First-principles data

At the hybrid DFT (HSE06) level, Ti on Hf's site next to interstitial H in monoclinic HfO2 (P21/c) (charge 0, spin 1/2, about C1 symmetry, nucleus: Hf with 7 O at 2.04 to 2.24 Å, 3.51 Å from the atom with the most spin) shows a N↑ − N↓ in the atom's Voronoi cell of 0.001 electrons and an integrated d spin density inside the atomic PAW sphere of 0.001 electrons.
According to DD-PBE0 on HSE06 geometries, C at an interstitial site in wurtzite aluminium nitride (charge +1, spin 1/2, about Cs symmetry, nucleus: Al with 4 N at 1.86 to 1.90 Å, 4.46 Å from the atom with the most spin, mean of 2 alike) has a N↑ − N↓ in the atom's Voronoi cell of 0.002 electrons.